Simulation summary

r2SCAN ΔSCF on r2SCAN+rVV10 geometries run on α-cristobalite SiO2(101) with 2.4 OSiMe3 and 2.4 OH per nm², C atom (in a molecule with no bond to the surface; bonded to 2 O and C) of intact adsorbed CF3COOH, coverage 0.61 per nm² (remark: not checked against measurements; one of several forms of this termination; at best metastable, as a reacted form is lower; less sure, as electrons probably drifted into a level that the hole pulls down) finished: chemical shift ΔEb of the carbon 1s binding energy relative to carbon bonded to 2 oxygen atoms and to carbon in CF₃COOH vapour = -1.51 eV, final-state contribution to the C 1s core-level shift relative to C bonded to 2 O and C in gas-phase CF₃COOH = -1.26 eV
HSE06 ΔSCF on r2SCAN+rVV10 geometries run on OH-terminated m-HfO₂(-111) (terminal OH: 2.3 nm⁻², bridging OH: 2.3 nm⁻²), C atom (in C5H12CuSi; bonded to 2 H, C and Cu) of the adsorbed product of the step O-H* + Cu(hfac)(vtms) → O-Cu(vtms)* + Hhfac (vtms = vinyltrimethylsilane), surface coverage 0.76 nm⁻² (remark: not checked against measurements; the product may have lower forms) finished: core-level C 1s binding-energy shift (relative to C bonded to 2 H, C and Cu in gaseous Cu(hfac)(vtms)) = -0.81 eV
PBEsol ΔSCF on r2SCAN+rVV10 geometries run on hydroxylated α-Al₂O₃(0001) (15.3 bridging OH/nm²), C atom (in C9H24N3Zr; bonded to 2 H, N and C; one of 3 alike) of the adsorbed product of the step O-H* + Zr(NEtMe)4 → O-Zr(NEtMe)3* + HNEtMe, surface coverage 0.73 nm⁻² (remark: not checked against measurements; the product may have lower forms) finished: core-level C 1s binding-energy shift relative to C bonded to 2 H, N and C in gaseous Zr(NEtMe)4 = -1.41 eV